Simulation summary

When the band of the Si-O stretch of OH bonded to Si (3 modes per cell) at the reacting site after the step Si-O-H* + HfCl4 → Si-O-HfCl3* + HCl (earlier: SiCl4 binds at O-H and loses Cl as HCl, then H2O replaces the grafted group's Cl with OH, releasing HCl (three times)) on α-cristobalite SiO2(101) with 4.9 single silanols per nm² (1.6 nm² cell) is calculated with PBEsol (remark: such values missed their lab check in r2SCAN+rVV10; the product may have lower forms), the harmonic wavenumber (intensity-weighted mean) is 899 cm-1. We ran r2SCAN+rVV10 on a loss peak (mostly the scissor of NH2 bonded to Si; the lower in wavenumber of 2 such) in the infrared difference spectrum (after less before, reacting groups only, field normal to the surface, 20 cm-1 line width) of the step N-H* + SiMe3(NMe2) → N-SiMe3* + HNMe2 on amorphous Si3N4 with 4.3 NH2 and 4.3 NH per nm² (1.2 nm² cell) (remark: such values missed their lab check in r2SCAN+rVV10; one small patch, and a learned potential made the glass; the product may have lower forms) and found that its harmonic wavenumber is 1541 cm-1. When the band of the antisymmetric C-H stretch of CH2 bonded to C and three Ru (one mode per cell) at the reacting site before the step Et* → CH2=CH2* + H* (earlier: Et is adsorbed alone) on pristine Ru(0001) slab (slab model with a cell area of 1.0 nm²) is calculated with rev-vdW-DF2 (remark: such values missed their lab check in r2SCAN+rVV10), the harmonic wavenumber is 2351 cm-1. We ran PBEsol on the band of the Ge-H stretch of GeH3 bonded to Si (4 modes per cell) at the reacting site after the step Ge2H6(g) → GeH3* + GeH3* (at two top atoms that face each other across a trough (bare Si and bare Si)) on otherwise H-covered Si(110) (1.3 nm² cell) (remark: the product may have lower forms) and found that its harmonic wavenumber (intensity-weighted mean) is 2066 cm-1. We ran PBEsol on the band of the antisymmetric W-F stretch of F bonded to Mo and W (mixed with the Mo-F stretch of F bonded to Mo and W; one mode per cell) at the reacting site after the step WF4* → WF3* + F* (earlier: WF6 dissociates at its bond to F, then the fragment gives F to the face) on pristine Mo(110) slab (slab model with a cell area of 1.1 nm²) (remark: such values missed their lab check in r2SCAN+rVV10; the product may have lower forms) and found that its harmonic wavenumber is 489 cm-1. When the band of the antisymmetric C-H stretch of CH3 bonded to Si (6 modes per cell) at the reacting site after the step N-H* + SiMe3(NMe2) → N-SiMe3* + HNMe2 on GaN(10-10), with one NH2 on each top Ga and one H on each top N (1.0 nm² cell) is calculated with PBEsol (remark: another conformer than in r2SCAN+rVV10; the product may have lower forms), the harmonic wavenumber (intensity-weighted mean) is 3021 cm-1.